First-principles data

CuInAg [P21/m] by DFT-PBEsol → ⟨d⟩ from the Ag site to its 5 NNs 2.793 Å